DFT results

According to r²SCAN+rVV10, acetic acid adsorbed on a free monolayer of WSe2 (intact molecule, surface coverage 0.66 nm^-2) has a deformation energy of the surface of 0.00 eV, an adsorbate deformation energy of 0.00 eV, an adsorbate-slab interaction energy, excluding deformation energies of -0.31 eV and a nonlocal vdW term of the adsorption energy of -0.21 eV.
At the r²SCAN+rVV10 level, H2O adsorbed at the bare (100) facet of TaC (intact molecule, surface coverage 0.78 nm^-2) shows a deformation energy of the surface of 0.06 eV, an adsorbate deformation energy of 0.00 eV, an adsorbate-slab interaction energy, excluding deformation energies of -0.91 eV, a nonlocal vdW term of the adsorption energy of -0.14 eV, a ΔZPE_ads of 0.09 eV and a highest harmonic vibrational frequency of the adsorbate of 3764 1/cm.